Simulation summary

formula & symmetry & functional & result \\
\hline
monoclinic CrRbCl3 & C2/c & r2SCAN+U+rVV10 & Rb 4p electron count per atom (filled states) 6.0; centre of gravity of the occupied Rb 4p states with respect to the top of the valence band -10.86 eV; Cr 3d electron count per atom (filled states) 4.6; centre of gravity of the occupied Cr 3d states with respect to the top of the valence band -2.10 eV; Cl 3p electron count per atom (filled states) 5.6; centre of gravity of the occupied Cl 3p states with respect to the top of the valence band -3.82 eV \\
monoclinic PtCuCl4 & C2/c & HSE06 & maximum absolute local magnetic moment on Cu (atomic-sphere integration) 0.68 μ_B \\